The As_S defect in CsCu3S2 (P-3m1, no. 164) (1 in 12) was studied in HSE (remark: doubtful), where its net spin moment of the cell equals 0.000 μB and its largest spin moment on one atom equals 0.000 μB. Mn3Fe5 (R-3m) was studied in PBEsol+DMFT (remark: not the ground state), where its largest lasting moment of a d shell in the paramagnet equals 0.631 μB and its largest instantaneous moment of a d shell equals 2.093 μB. Pd3TiZn4 (P4/mmm, no. 123) was studied in BEEF-vdW, where its density of states within about 0.4 eV of the Fermi level equals 0.544 states/eV per atom. The (101) face of In8Zn (I4/mmm, no. 139) (8.2 Å film) was studied in GGA-PBEsol, where its work function equals 4.0 eV.